Computed values

With detailed balance with unit sticking on rev-vdW-DF2, we obtain for CH3C(CH2)NH2 adsorbed on Al/Cu-terminated η2-CuAl(001) (axes b < c < a) (remark: this method missed its lab check on binding energies) a log10 of the rate constant for desorption in s⁻¹ at 200 °C of -1.7, a log10 of the rate constant for desorption in s⁻¹ at 300 °C of 1.9 and a log10 of the rate constant for desorption in s⁻¹ at 400 °C of 4.4.
With detailed balance with unit sticking on optB88-vdW//rev-vdW-DF2, we obtain for CH2CCHCCH on Al-terminated NiAl(100) (remark: the same calculation in rev-vdW-DF2 missed its lab check on binding energies) a log10 of the rate constant for desorption in s⁻¹ at 200 °C of -28.1, a log10 of the rate constant for desorption in s⁻¹ at 300 °C of -19.7 and a log10 of the rate constant for desorption in s⁻¹ at 400 °C of -13.8.
With detailed balance with unit sticking on optB88-vdW//rev-vdW-DF2, we obtain for AlCl2F on aluminum-terminated D0₂₃-structured ZrAl3(110) (remark: the same calculation in rev-vdW-DF2 missed its lab check on binding energies) a log10 of the rate constant for desorption in s⁻¹ at 200 °C of -6.7, a log10 of the rate constant for desorption in s⁻¹ at 300 °C of -2.6 and a log10 of the rate constant for desorption in s⁻¹ at 400 °C of 0.3.
Calculations on HCHO on the (100) surface of iridium with detailed balance with unit sticking on RPBE//rev-vdW-DF2 (remark: the same calculation in rev-vdW-DF2 missed its lab check on binding energies) yield a log10 of the rate constant for desorption in s⁻¹ at 200 °C of 11.1, a log10 of the rate constant for desorption in s⁻¹ at 300 °C of 12.2 and a log10 of the rate constant for desorption in s⁻¹ at 400 °C of 12.9.